Al4SnSiS2 [I-4]
functional: PET-OMat-S (machine-learned potential)
B0: 56 GPa

indium gallium aluminum antimonide In3Ga3Al2Sb8 [R3m]
functional: DFT-PBEsol
B0: 48 GPa

barium calcium platinum nitride BaCaPt2N2 [P-4m2]
functional: PET-MAD-S 1.6 (machine-learned potential)
B0: 107 GPa

ZnIn2SSe3 [P1]
functional: DFT-PBEsol
B0: 35 GPa

Zr4PtZn [Cmmm]
functional: DFT-PBEsol
B0: 130 GPa

intermetallic LaAu2ZnGa [I-4m2]
functional: PET-OMat-S (machine-learned potential)
remark: doubtful: it relaxed to a cell whose proportions differ from the given one's by over 8%
B0: 83 GPa

CoP2O6 [P-31m]
functional: DFT-PBEsol
remark: not the ground state
B0: 202 GPa

magnesium beryllium cadmium telluride MgBe4CdTe6 [P3]
functional: PET-OMat-S (machine-learned potential)
B0: 46 GPa

intermetallic Sc3AgAl2 [P4/mmm]
functional: hybrid DFT (HSE06)
B0: 82 GPa

intermetallic Y2PdAg [Fm-3m]
functional: MACE-MPA-0 (machine-learned potential)
B0: 71 GPa

CsVF3 [Pm-3m]
functional: SevenNet-l3i5 (machine-learned potential)
B0: 76 GPa

barium calcium selenide Ba2CaSe3 [P-3m1]
functional: SevenNet-l3i5 (machine-learned potential)
B0: 37 GPa

CuAsO4 [I-4]
functional: PET-MAD-S 1.6 (machine-learned potential)
B0: 44 GPa

intermetallic LiZrPdIn [F-43m]
functional: SevenNet-l3i5 (machine-learned potential)
B0: 107 GPa

Hg2Zn3S5 [R3m]
functional: PBE0
B0: 67 GPa

ordered In0.2Ga0.8N [I-4]
functional: DFT-PBEsol
B0: 176 GPa